We ran r2SCAN on the (101) surface of NbV3C2 [Imma] and found that its surface energy γ is 2.82 J m⁻². We ran r²SCAN+rVV10 on the (110) surface of CuGaTeSe [Cc] and found that its surface energy γ is 0.57 J m⁻². We ran r2SCAN on a monoclinic Al9Co3Sc2(30-1) slab [C2/c, no. 15] (NSP calculation) and found that its surface energy γ is 1.81 J m⁻². When a tetragonal Fe2Mn2WTiSi2(112) slab [I-42d, no. 122] (NSP calculation) is calculated with r2SCAN, the surface energy γ is 3.44 J m⁻². We ran r2SCAN on a monoclinic Mn5V3Si16(010) slab [P21/m, no. 11] and found that its surface energy γ is 2.14 J m⁻². We ran r2SCAN on a delta′-Al3Li(221) slab [Pm-3m, no. 221] and found that its surface energy γ is 0.91 J m⁻². We ran r²SCAN+rVV10 on the (10-1) surface of Ag11GaMoAs3Se16 [Pm] (remark: perhaps lowered by a distortion) and found that its surface energy γ is 0.36 J m⁻². We ran PBEsol on a rhombohedral GaCu2(11-20) slab [R3m, no. 160] and found that its surface energy γ is 1.37 J m⁻².